Computed values

formula & method & remark & result \\
\hline
cubic CeO₂(111)/marcasite-type OsSb₂(010) junction & r²SCAN+rVV10 with HSE06 band edges & - & valence band offset E_v(CeO₂) − E_v(OsSb₂) -1.81 eV; conduction band offset E_c(CeO₂) − E_c(OsSb₂) 0.78 eV \\
trigonal Si₃N₄(101̄0)/orthorhombic MgGeN₂(010) junction & r²SCAN+rVV10 with HSE06 band edges & - & valence band offset E_v(Si₃N₄) − E_v(MgGeN₂) 0.80 eV; conduction band offset E_c(Si₃N₄) − E_c(MgGeN₂) 2.77 eV \\
tetragonal CdZnTe₂(100) [zincblende (110)]/tetragonal InGaSb₂(112) [zincblende (110)] junction, coincidence cell 3 & DFT-HSE06 & not checked against measurements & valence band offset E_v(CdZnTe₂) − E_v(InGaSb₂) -0.78 eV; conduction band offset E_c(CdZnTe₂) − E_c(InGaSb₂) 0.64 eV \\
cubic AlAs(110)/tetragonal AgInS₂(110) junction & r²SCAN+rVV10 with dielectric-dependent hybrid r²SCAN band edges & not checked against measurements & valence band offset E_v(AlAs) − E_v(AgInS₂) 0.54 eV; conduction band offset E_c(AlAs) − E_c(AgInS₂) 1.02 eV \\
rhombohedral Bi₂Te₂Se(0001)/α-SrTa₂O₆(101) junction & r²SCAN+rVV10 with HSE06 band edges & - & valence band offset E_v(Bi₂Te₂Se) − E_v(SrTa₂O₆) 1.52 eV \\
P63/mmc WSe2(0001) on Fm-3m PbSe(111) & r²SCAN+rVV10 with HSE06 band edges & - & valence band offset E_v(WSe₂) − E_v(PbSe) -0.98 eV \\
cubic PbSe(100)/tetragonal InGaP₂(100) [zincblende (110)] junction & r²SCAN+rVV10 with HSE06 band edges & - & valence band offset E_v(PbSe) − E_v(InGaP₂) 0.35 eV \\
anti-PbCl2-type Cs₂S(001)/tetragonal BaSrTi₂O₆(110) [perovskite (100)] junction & r²SCAN+rVV10 with HSE06 band edges & - & valence band offset E_v(Cs₂S) − E_v(BaSrTi₂O₆) 2.20 eV; conduction band offset E_c(Cs₂S) − E_c(BaSrTi₂O₆) 2.11 eV \\